beta-Si3N4, point defect In_Si, direction-averaged, q = -1, n_def = 1e20 cm⁻³, carrier-phonon scattering not included
functional: r2SCAN + T-matrix and Boltzmann transport
remark: this method missed its lab check on dopants that give free carriers; the defect's scattering is probably a little low; may not be converged in the phonon mesh; this method makes the pure crystal's conductivity far too high
300 K thermal resistivity rise due to defects: 11 m K/kW